Calculated properties

With rev-vdW-DF2, we obtain for the reaction BO* → B* + O* on Ru(10-15) (remark: this method missed its lab check; the barrier may be too low, as DFT didn't follow the whole path) an activation energy from the adsorbed reactant of 1.62 eV.
With optB88-vdW//rev-vdW-DF2, we obtain for formation of cyclo[CH2CH2CH2CH2CHCH]* and H* from cyclo[CH2CH2CH2CH2CH2CH]* on the Rh(211) facet (remark: the same calculation in rev-vdW-DF2 missed its lab check) an activation energy from the adsorbed reactant of 0.24 eV.
With rev-vdW-DF2, we obtain for Mo(C6H6)(CO)* dissociation into Mo(CO)* and C6H6* on Mo(110) (remark: this method missed its lab check; close to its periodic image, so may depend on the cell's size) an activation energy from the adsorbed reactant of 0.75 eV.
Calculations on BH2OC(CH3)(CHC(CH3)(O))* → acac* + BH2* on Ir(211) (acac: acetylacetonate) with r2SCAN+rVV10//rev-vdW-DF2 (remark: the same calculation in rev-vdW-DF2 missed its lab check; a bond is so stretched that an adsorbate may be little more than its pieces; the barrier may be far too high, as the path may not begin at the reactant's lowest pose; the saddle is mainly another motion than the bond's breaking; further bonds break past the saddle) yield an activation energy from the adsorbed reactant of 0.79 eV.